compound	case	method	result
aniline adsorbed on bare Ni(100)	coverage 1.04 per nm², intact	vdW-DF2	shortest C_ads–Ni_surf bond distance 2.10 angstrom
CH$_{2}$CHCH$_{2}$ adsorbed on Si-terminated NiSi$_{2}$(111) precovered with 15.6 Ni per nm²	simulation cell of 1.15 nm² in the surface plane	rev-vdW-DF2	smallest bond length between C of the adsorbate and Ni of the surface 2.01 angstrom; largest C-H bond length inside the adsorbate 1.10 angstrom; longest C-C bond length in the adsorbate 1.46 angstrom